{"formula": "bare monoclinic ZrO2(-111)", "case": "intact adsorbed XeF2, coverage 0.75 per nm²", "xc": "r2SCAN on r2SCAN+rVV10 geometries", "remark": "at best metastable, as a reacted form is lower", "adsorption-induced vacuum level shift ΔE_vac (relative to the surface without adsorbate) [eV]": -0.29}
{"formula": "(0001) surface of AlN with three fluorine atoms for every four outermost aluminum atoms", "case": "reacted ZnEt2 (split into C2H5Zn (on F) and C2H5 (on Al)), coverage 1.00 per nm²", "xc": "r2SCAN on r2SCAN+rVV10 geometries", "remark": "the slab has an unscreened polarization field; other products may be lower", "adsorption-induced vacuum level shift ΔE_vac (relative to the surface without adsorbate) [eV]": 0.45}
{"formula": "OH-terminated 4H-SiC(0001) (one OH per surface Si atom)", "case": "intact adsorbed AlMe2(OiPr), coverage 1.02 per nm²", "xc": "r2SCAN on r2SCAN+rVV10 geometries", "remark": "an idealized termination", "adsorption-induced vacuum level shift ΔE_vac (relative to the surface without adsorbate) [eV]": 0.12}
{"formula": "silylated SiO₂ (α-cristobalite, (101) face) with 2.4 –OSi(CH₃)₃ and 2.4 residual OH per nm²", "case": "reacted trifluoroacetylacetone (enol) (turned into C6H8F3O2 (with CH3 from the slab, on Si)), coverage 0.61 per nm²", "xc": "r2SCAN on r2SCAN+rVV10 geometries", "remark": "one of several forms of this termination; other products may be lower", "adsorption-induced vacuum level shift ΔE_vac (relative to the surface without adsorbate) [eV]": 0.30}